At the r²SCAN+rVV10 level, SrHgO₂ (R-3m, No. 166) shows a formation enthalpy of -1.9 eV atom⁻¹.

At the r²SCAN+rVV10 level, CsHgAs (Cmcm) shows a formation enthalpy of -0.4 eV atom⁻¹.

At the r²SCAN level, (H3O)PbI3 (P63) shows a formation enthalpy of -0.7 eV atom⁻¹.

At the r²SCAN level, ScTiNi₂Si₂ (P2₁/m, No. 11) shows a formation enthalpy of -0.8 eV atom⁻¹.

At the r²SCAN level, CsCl-type TbCd shows a formation enthalpy of -0.4 eV atom⁻¹.

According to r²SCAN+rVV10, Li4AgCl5 (I4/mmm) has a formation enthalpy of -1.8 eV atom⁻¹.

At the r²SCAN level, MgTaO(PO₄)F₂ (Cmce, No. 64) shows a formation enthalpy of -3.0 eV atom⁻¹.

At the r²SCAN level, K₂MgPd₂ (P-1, No. 2) shows a formation enthalpy of -0.3 eV atom⁻¹.

According to r²SCAN, Be₉N (R-3m, No. 166) has a formation enthalpy of 0.0 eV atom⁻¹.

According to r²SCAN, Nb₆Cu₄Ga₃ (P2₁2₁2₁, No. 19) has a formation enthalpy of -0.2 eV atom⁻¹.

At the PBEsol level, NaRhH₃ (Pm-3m, No. 221) shows a formation enthalpy of -0.3 eV atom⁻¹.

At the PBE level, Li₂MgIrGe (R3m, No. 160) shows a formation enthalpy of -0.4 eV atom⁻¹.

According to r²SCAN+rVV10, SrCd₂SbP (P2₁/m, No. 11) has a formation enthalpy of -0.7 eV atom⁻¹.

According to optB86b-vdW, CsAuHg (P-6m2) has a formation enthalpy of -0.3 eV atom⁻¹.

At the PBEsol level, BaGaAl₃ (I4mm, No. 107) shows a formation enthalpy of -0.3 eV atom⁻¹.

At the r²SCAN level, Mg₃Sb (Pm-3m, No. 221) shows a formation enthalpy of -0.2 eV atom⁻¹.